Computed values

When GaAl3Sb4 in R3m is calculated with PET-OMat-S (machine-learned potential), the average volume per atom is 30 Å3/atom.